At the RPBE level, regular In-O bond near the a-Al2O3/a-InGaZn4O7 interface (2.0 Å into the amorphous InGaZn4O7 from interface 2, total charge 0, reaction: In-O + H2 → In-H + H-O) (remark: one path at one site in one model; not checked against measurements) shows an activation barrier in the forward direction of 0.96 eV, an activation energy for the reverse reaction, Ea,r of 0.39 eV and an energy change of the reaction (products minus reactants) of 0.57 eV.

At the r2SCAN+rVV10 level, an O vacancy near the interface of GeO2 on Ge(001) (0.6 Å into the amorphous GeO2 from interface 1, total charge 0, reaction: Ge-Ge + H2 → Ge-H + H-Ge) (remark: one path at one site in one model; the bonds that change differ from those named; may include a change elsewhere in the stack; not checked against measurements) shows an activation barrier in the forward direction of 1.04 eV, an activation energy for the reverse reaction, Ea,r of 1.74 eV and an energy change of the reaction (products minus reactants) of -0.70 eV.

According to HSE06 hybrid DFT, regular network O atom close to the interface of amorphous HfO2 on amorphous InGaZnO4 (0.8 Å into the amorphous HfO2 from interface 1, total charge +1, reaction: O-H → H on another O, sought towards the channel's middle) (remark: one path at one site in one model; may include a change elsewhere in the stack; not checked against measurements) has an activation barrier in the forward direction of 0.25 eV.

At the HISS level, a Si dangling bond with two C back-bonds and one N back-bond near the nitridated SiO2/4H-SiC(11-20) interface (0.6 Å into the 4H-SiC from interface 2, total charge 0, reaction: Si-H + H2O → Si-OH + H2) (remark: one path at one site in one model; an end point may not be fully relaxed; not checked against measurements) shows an activation barrier in the forward direction of 0.73 eV, an activation energy for the reverse reaction, Ea,r of 2.63 eV and an energy change of the reaction (products minus reactants) of -1.90 eV.